DFT results

The (1 0 0) surface of Ir2CoZn (I-4m2) (9.2 Å film) was studied in PBEsol+DMFT, where its largest screened d-shell local moment in the paramagnetic phase equals 1.113 Bohr magnetons, its largest instantaneous d-shell moment m_inst equals 1.696 Bohr magnetons and its quasiparticle mass enhancement 1/Z equals 1.722.
Within r²SCAN, the (0 0 1) surface of FeCu8 (I4/mmm) (3.5 Å film) (remark: not the ground state) is found to have a workfunction of 4.5 eV.